{"formula": "rhombohedral TlHgF3", "sg": "R3c, no. 161", "xc": "r2SCAN meta-GGA", "mass per unit volume [g/cm³]": 8.66, "ΔE vs. competing phases [meV atom⁻¹]": 23, "cohesive energy (E_coh) [eV atom⁻¹]": 2.77}